Computed values

r²SCAN run on Y2AlSi2 (P4/mbm) finished: mean formation energy of a set of vacancies = 1.47 eV
r²SCAN run on L10 MnPd (P4/mmm) finished: mean formation energy of a set of vacancies = 1.37 eV